Calculated properties

[Fe(C6H4O2)2]²⁻ in aqueous solution, square planar, quintet, ligand bound by 4 phenolic O; ligand, in any protonation state: catecholate | B3LYP-D4/C-PCM with no outer waters | zero-point energy: 451.0 kJ mol⁻¹ | coordination number of iron: 4